DFT results

At the PBEsol level, the band of the bend of SiH bonded to C and two Si (mixed with the antisymmetric Si-C stretch of C bonded to four Si; skeletal bend at C bonded to four Si; the lower in wavenumber of 2 such; one mode per cell) at the reacting site after the step SiH2Cl2(g) → SiHCl2* + H* (at the two atoms of one dimer (bare Si and bare C)) on bare Si(001) slab with the (2×1) reconstruction (2.4 nm² cell) (remark: not checked against measurements; the product may have lower forms; less sure, as it couples to atoms that were held) shows an infrared intensity per cell for polarization perpendicular to the surface of 0.0 km/mol.

According to rev-vdW-DF2, the band of the Ga-N stretch of NH2 bonded to Ga (one mode per cell) at the reacting site after the step N-H* + SiMe3(NMe2) → N-SiMe3* + HNMe2 on GaN(10-10), with one NH2 on each top Ga and one H on each top N (1.0 nm² cell) (remark: not checked against measurements; the product may have lower forms) has an infrared intensity per cell for polarization perpendicular to the surface of 9.4 km/mol.

According to PBEsol, the band of the antisymmetric deformation of CH3 bonded to C (2 modes per cell) at the reacting site after the step Ge-H* + Hf(NEtMe)4 → Ge-NEtMe* + HfH(NEtMe)3 on H-passivated Ge(100)-2×1 surface made up of H–Ge–Ge–H dimers (1.3 nm² cell) (remark: not checked against measurements; the product may have lower forms; rough, from few k-points) has an infrared band strength per cell, summed over the two in-plane axes of 14 km/mol.

At the PBEsol level, the band of the C-C stretch of CH bonded to two C and Hf (mixed with the bend of CH bonded to two C and Hf; C-C stretch of CH3 bonded to C; the highest in wavenumber of 3 such; 2 modes per cell) at the reacting site after the step O-H* + Hf(MeCp)2Me(OMe) → O-Hf(MeCp)2Me* + MeOH on hydroxylated α-cristobalite SiO2(101) (single silanols, 4.9 OH/nm²) (1.6 nm² cell) (remark: not checked against measurements; the product may have lower forms; rough, from few k-points) shows an infrared band strength per cell, summed over the two in-plane axes of 28 km/mol.

At the PBEsol level, the band of the bend of OH bonded to Ga and W (the higher in wavenumber of 2 such; one mode per cell) at the reacting site before the step O-WF5* + H2O → O-WF4(OH)* + HF (earlier: WF6 binds at O-H and loses F as HF) on amorphous InGaZnO4 with 6.9 OH per nm² (1.2 nm² cell) (remark: not checked against measurements; one small patch, and a learned potential made the glass) shows an infrared intensity per cell for polarization perpendicular to the surface of 24 km/mol.

According to rev-vdW-DF2, the band of the antisymmetric deformation of CH3 bonded to Si (2 modes per cell) at the reacting site after the step SiH3CH3(g) → SiH2CH3* + H* (at the two atoms of one dimer (bare Si and bare Si)) on clean Si0.5Ge0.5(001)-2×1 (2.5 nm² cell) (remark: not checked against measurements; the product may have lower forms) has an infrared intensity per cell for polarization perpendicular to the surface of 3.4 km/mol.

At the rev-vdW-DF2 level, the band of the antisymmetric deformation of CH3 bonded to three Mo (the higher in wavenumber of 2 such; one mode per cell) at the reacting site after the step OMe* → O* + CH3* (earlier: OMe is adsorbed alone) on bare Mo(110) (1.1 nm² cell) (remark: not checked against measurements; the product may have lower forms) shows an infrared intensity per cell for polarization perpendicular to the surface of 0.0 km/mol.

At the PBEsol level, the band of the bend of OH bonded to two Al and Ru (the 3rd highest in wavenumber of 3 such; 2 modes per cell) at the reacting site after the step O-H* + Ru(EtCp)2 → O-Ru(EtCp)* + EtCpH on hydroxylated α-Al2O3(0001) (15.3 bridging OH/nm²) (1.4 nm² cell) (remark: not checked against measurements; the product may have lower forms) shows an infrared intensity per cell for polarization perpendicular to the surface of 41 km/mol.